DFT results

Task: estimate the HSE12 result for Al1 Cu1 Hf2 (Pmmm).
Answer: average DOS within approximately ±0.2 eV of the Fermi level 0.464 states/eV per atom and average vF 5.531 10⁵ m/s

Q: What does WC give for C1 Ge4 Si5 (R3m)?
A: The average DOS within approximately ±0.2 eV of the Fermi level is 0.072 states/eV per atom.

Task: estimate the r2SCAN+D3(BJ)-ATM result for Au1 Cd1 Ge2 La1 (I-4m2).
Answer: average DOS within approximately ±0.2 eV of the Fermi level 0.459 states/eV per atom

Q: What does HSE06 give for Ba1 La1 Ni1 O4 (I4mm) (remark: doubtful: the run may have ended in a false, metastable or unconverged electronic or spin state)?
A: The average DOS within approximately ±0.2 eV of the Fermi level is 0.081 states/eV per atom.

Q: What does HSE06 give for Al2 Rh1 Ru1 (Fm-3m)?
A: The average DOS within approximately ±0.2 eV of the Fermi level is 0.200 states/eV per atom and the average vF is 11.33 10⁵ m/s.

Q: What does r2SCAN give for Al3 Pd1 Zr2 (R-3m) (+1.5% axial strain in the [1-100] direction)?
A: The average DOS within approximately ±0.2 eV of the Fermi level is 0.869 states/eV per atom, the strain energy is 2.553 meV atom⁻¹ and the axial stress under uniaxial loading (tensile positive) is 3.107 GPa.

Q: What does r2SCAN give for Cr1 Ni8 V1 (P4/m) ((001) biaxial strain, ε∥ = +2.4%, ε⊥ = 0)?
A: The average DOS within approximately ±0.2 eV of the Fermi level is 1.283 states/eV per atom, the strain energy is 18.54 meV atom⁻¹ and the mean in-plane stress σ∥ (positive = tensile) is 10.90 GPa.

Task: estimate the AM05 result for Ga1 In1 Zr4 (C2/m).
Answer: average DOS within approximately ±0.2 eV of the Fermi level 0.770 states/eV per atom